DFT results

According to r2SCAN+rVV10, Cs2OHCl [P2_1/m] has a crystal density of 3.87 g/cm^3, an E_hull (compound itself excluded from the hull) of 22 meV/atom and a cohesive energy (E_coh) of 3.40 eV/atom. At the DFT (PBE) level, ZrBaF6 [Cmcm] shows a crystal density of 2.53 g/cm^3, an E_hull (compound itself excluded from the hull) of 31 meV/atom and a cohesive energy (E_coh) of 5.70 eV/atom. At the DFT (PBE) level, V2CaB6 [P6/mmm] shows a crystal density of 4.22 g/cm^3, an E_hull (compound itself excluded from the hull) of 40 meV/atom, a cohesive energy (E_coh) of 6.15 eV/atom and a DOS at E_F of 0.34 per eV per atom. According to rev-vdW-DF2, YZrN [R-3m] (no spin) has a crystal density of 5.90 g/cm^3 and a DOS at E_F of 0.823 per eV per atom. According to r2SCAN meta-GGA, CsZr2Se6 [Immm] has a crystal density of 5.43 g/cm^3, an E_hull (compound itself excluded from the hull) of 12 meV/atom, a cohesive energy (E_coh) of 4.39 eV/atom and a DOS at E_F of 0.07 per eV per atom. According to r2SCAN meta-GGA, IrRh2O6 [P4_2/mnm] has a crystal density of 8.72 g/cm^3, an E_hull (compound itself excluded from the hull) of -7 meV/atom, a cohesive energy (E_coh) of 4.87 eV/atom and a DOS at E_F of 0.45 per eV per atom. According to r2SCAN meta-GGA, Ga2Zn2Ni [Pn-3m] has a crystal density of 6.64 g/cm^3, an E_hull (compound itself excluded from the hull) of 140 meV/atom, a cohesive energy (E_coh) of 2.73 eV/atom and a DOS at E_F of 0.58 per eV per atom. According to DFT (PBE), RhBiTe [Pca2_1] has a crystal density of 10.12 g/cm^3, an E_hull (compound itself excluded from the hull) of 5 meV/atom, a cohesive energy (E_coh) of 3.91 eV/atom and a DOS at E_F of 0.069 per eV per atom. As measured, RhBiTe (pyrite type) has a density of 10.61 g/cm³ (298 K, X-ray density).